Compound	Space group	System	Theory	Remark	¹H isotropic hyperfine coupling constant [MHz]	¹H dipolar hyperfine coupling T (A∥ = a$_{iso}$ + 2T) [MHz]	Voronoi atomic spin population ρ [electrons]
θ-Al$_{2}$O$_{3}$	C2/m, #12	nitrogen substitutional on oxygen next to an interstitial hydrogen atom, charge +1, spin 1/2, on the O site with 3 Al at a mean 1.79 Å, about C1 symmetry, nucleus: H with 1 O at 1.07 Å, part of the defect, 3.15 Å from the atom with the most spin	r²SCAN on HSE06 geometries	this charge is never the stable one	0.08	2.13	0.000